ReTa4Sb11O32 (space group P1, no. 1), without spin polarization
functional: r2SCAN
density: 7.14 g/cm³
cohesive energy: 5.21 eV/atom

Al2Mg2Sr3Li2N6 (space group Cm, no. 8)
functional: r2SCAN
density: 3.87 g/cm³
energy above competing phases: 35 meV/atom
cohesive energy: 4.20 eV/atom

Pt4P (space group R-3m, no. 166)
functional: r2SCAN
density: 17.07 g/cm³
cohesive energy: 5.37 eV/atom
states at Fermi level: 0.494 per eV per atom

Zr6Mg2N9 (space group C2, no. 5)
functional: r2SCAN
density: 5.72 g/cm³
cohesive energy: 6.45 eV/atom
states at Fermi level: 0.139 per eV per atom

W3V2O14 (space group Pmmn, no. 59)
functional: r2SCAN+D4
density: 5.81 g/cm³
energy above competing phases: 19 meV/atom

BeGa2SiN4 (space group I-42m)
functional: r2SCAN
density: 4.92 g/cm³
energy above competing phases: 52 meV/atom
cohesive energy: 5.14 eV/atom

Mg2Na3SbO6 (space group C2/m, no. 12)
functional: r2SCAN
density: 4.23 g/cm³
energy above competing phases: -39 meV/atom
cohesive energy: 4.44 eV/atom

BiK2SbTe4 (space group R-3m, no. 166)
functional: r2SCAN
density: 5.22 g/cm³
energy above competing phases: 1 meV/atom
cohesive energy: 2.63 eV/atom

Ba2AuO3 (space group C2/m)
functional: r2SCAN+rVV10
density: 7.82 g/cm³
energy above competing phases: 26 meV/atom
cohesive energy: 4.93 eV/atom

CdI2-type nickel dioxide
functional: r2SCAN+U+rVV10
density: 5.21 g/cm³

TiSr4O6 (space group I4/mmm, no. 139)
functional: r2SCAN
density: 4.93 g/cm³
energy above competing phases: 20 meV/atom
cohesive energy: 5.81 eV/atom

InLa4RbTe4 (space group P2/m, no. 10)
functional: PBEsol
density: 5.92 g/cm³
energy above competing phases: 84 meV/atom
states at Fermi level: 0.37 per eV per atom

PbY4Sb3 (space group I4/mmm, no. 139)
functional: r2SCAN+rVV10
density: 6.47 g/cm³
energy above competing phases: 52 meV/atom
cohesive energy: 4.79 eV/atom
states at Fermi level: 0.33 per eV per atom

Zn2Cd2Ti4B7 (space group P-3m1, no. 164)
functional: r2SCAN
density: 6.06 g/cm³
energy above competing phases: 36 meV/atom
cohesive energy: 5.25 eV/atom
states at Fermi level: 0.20 per eV per atom

Sc4Y2CaSrSi4S4 (space group P2_1/m, no. 11)
functional: r2SCAN
density: 3.68 g/cm³
energy above competing phases: 32 meV/atom
cohesive energy: 5.27 eV/atom
states at Fermi level: 0.36 per eV per atom

CuPtCa2As2 (space group P-6m2, no. 187)
functional: HSE06
density: 6.43 g/cm³
energy above competing phases: 25 meV/atom

Tm3DyO6 (space group Ibca, no. 73)
functional: r2SCAN
density: 8.94 g/cm³
energy above competing phases: 3 meV/atom

PdK2Si5S12 (space group P4/nbm, no. 125)
functional: r2SCAN
density: 2.17 g/cm³
energy above competing phases: 14 meV/atom
cohesive energy: 4.13 eV/atom

NiBeF6 (space group R-3, no. 148)
functional: r2SCAN+rVV10
density: 4.19 g/cm³
energy above competing phases: 52 meV/atom
cohesive energy: 4.04 eV/atom

TiV2MoO10 (space group Pmn21)
functional: r2SCAN+U
density: 3.06 g/cm³
energy above competing phases: 10 meV/atom

Cs2Zn3S4 (space group Ibam)
functional: r2SCAN
density: 4.23 g/cm³
energy above competing phases: -35 meV/atom
cohesive energy: 3.13 eV/atom
lab value: density 4.22 g/cm³ (Cs2Mn3S4 type, directly measured density)

Zr3ON (space group R-3)
functional: r2SCAN
density: 6.99 g/cm³
energy above competing phases: 38 meV/atom
cohesive energy: 6.89 eV/atom
states at Fermi level: 0.50 per eV per atom

NbSrO3F (space group Pna2_1, no. 33)
functional: r2SCAN
density: 4.92 g/cm³
cohesive energy: 6.21 eV/atom

Rb3Sr2NbO6 (space group C2/m)
functional: r2SCAN+rVV10
density: 5.01 g/cm³
energy above competing phases: 27 meV/atom
cohesive energy: 5.10 eV/atom

GaZn2Co5Si2 (space group P4mm, no. 99)
functional: r2SCAN
density: 8.28 g/cm³
energy above competing phases: 16 meV/atom
cohesive energy: 4.11 eV/atom
states at Fermi level: 0.30 per eV per atom

Ag3HgAsO4Te (space group P2_13, no. 198)
functional: r2SCAN
density: 7.70 g/cm³
energy above competing phases: 52 meV/atom

CdLi2SiS4 (space group P-42_1m, no. 113)
functional: r2SCAN
density: 2.79 g/cm³
energy above competing phases: 37 meV/atom
cohesive energy: 3.68 eV/atom
lab value: CdLi2SiS4 (orthorhombic, Pmn21): density 2.88 g/cm³ (X-ray density)

Mg35Se (space group P-6m2)
functional: r2SCAN
density: 1.92 g/cm³
energy above competing phases: 66 meV/atom
cohesive energy: 1.75 eV/atom
states at Fermi level: 0.40 per eV per atom

Pt2Ge (space group I4/mmm)
functional: r2SCAN
density: 15.23 g/cm³
energy above competing phases: 82 meV/atom
cohesive energy: 5.41 eV/atom
states at Fermi level: 0.29 per eV per atom

WAs2S2 (space group Pc)
functional: r2SCAN+rVV10
density: 6.32 g/cm³
energy above competing phases: 19 meV/atom
cohesive energy: 4.66 eV/atom

strontium cyanamide (space group R-3c, no. 167), without spin polarization
functional: r2SCAN
density: 3.05 g/cm³
cohesive energy: 5.64 eV/atom

Li3Cr2As3O12 (space group Ia-3d, no. 230)
functional: r2SCAN+U
density: 4.23 g/cm³
energy above competing phases: 9 meV/atom